Computed values

1. Se4Sn3 [C2/m]: MACE-MPA-0 (machine-learned potential) bulk modulus B_0 31 GPa
2. Mo4TaW4 [I4/mmm]: PET-OMat-S (machine-learned potential) bulk modulus B_0 266 GPa
3. GeHf4Si3 [Pm-3m]: PBEsol bulk modulus B_0 128 GPa
4. Ba3CaMg [Cmcm]: PET-MAD-S 1.6 (machine-learned potential) bulk modulus B_0 10 GPa
5. Ba3CaTe3Se [Amm2]: PET-MAD-S 1.6 (machine-learned potential) bulk modulus B_0 34 GPa
6. CsRb3Se12 [P1]: PET-OMat-S (machine-learned potential) bulk modulus B_0 8 GPa
7. HfMgZnZr [P4mm]: PET-OMat-S (machine-learned potential) bulk modulus B_0 69 GPa
8. AgCo2Nb4 [Cmmm]: PET-OMat-S (machine-learned potential) bulk modulus B_0 174 GPa